Computed values

Experimentally, TbOCl (P4/nmm) has a = 3.927, c = 6.645 Å (tetragonal). According to PBEsol, TbOCl (space group P4/nmm) has a lattice constant a of 3.876 Å and a lattice constant c of 6.606 Å. According to r2SCAN, nickel monoboride (NiB) (space group C2/c) has a lattice constant a of 4.155 Å, a lattice constant b of 4.156 Å and a lattice constant c of 7.618 Å.